DFT results

formula & system & functional & r(Cl-C) at the TS, bond broken [Å] & minimum possible magnitude of the TS imaginary frequency [1/cm] \\
\hline
bare GaP(110) & etch step CCl4(g) → CCl3 (near the surface, with no covalent bond to it) + Cl (on 1 Ga) (CCl4 breaking its C-Cl bond), 1.25 nm² cell & r²SCAN+rVV10 & 2.50 & 196 \\